Calculated properties

Task: estimate the r²SCAN result for RuCo2NiSi8 (space group P2/m).
Answer: volume 13.2 Å³ per atom

Q: What does r²SCAN give for the (110) surface of CoRuAl2 (space group P4/mmm) (10.3 Å film)?
A: The work function is 4.80 eV.

Q: What does WC give for a neutral Na-on-S antisite (Na_S) (site 1 of 2) in KNa5S6 (space group Amm2) (vs. pure elements, 36 atoms/cell) (remark: doubtful: it includes the strain energy of another functional's geometry)?
A: The defect formation enthalpy ΔHf is 0.12 eV.

Q: What does HSE06@PBE give for a thin film exposing the (100) face of zirconium(IV) oxide (approx. thickness 7 Å, Se instead of the outermost O) (remark: doubtful: the step to a band edge, which was taken from another method's bands, may not hold here)?
A: The calculated smallest direct gap is 1.225 eV.

Task: estimate the PBE+D3(BJ) result for the InGaBi2(001) surface (space group P-4m2) (t_film = 9.6 Å).
Answer: work function 4.36 eV

Q: What does SevenNet-l3i5+D3(BJ) (machine-learned potential) give for substitutional N on the S site (N_S) (site 1 of 3) in Sn2PtS6 (space group P-3m1) (sublattice concentration 1/24)?
A: The ΔE_sub is 3.09 eV.

Task: estimate the r²SCAN+rVV10 result for Ti2Te2P (space group R-3m).
Answer: density of states within about 0.2 eV of the Fermi energy 0.410 states/eV per atom

Q: What does r²SCAN+D3(BJ) give for Bi3SbS2Te4 (space group Cm)?
A: The enthalpy of formation is -0.28 eV/atom.